Calculated properties

| Crystal | Case | Theory | Remark | Mean distance from N to 2 O neighbours (for the defect's N) [Å] |
|---|---|---|---|---|
| monoclinic hafnium oxide | titanium atom occupying a hafnium lattice site paired with a nitrogen atom occupying an oxygen lattice site, charge +3, at a 3-fold site of O, C1 symmetry | RPBE at r²SCAN's lattice | the structure may be metastable in r2SCAN | 1.456 |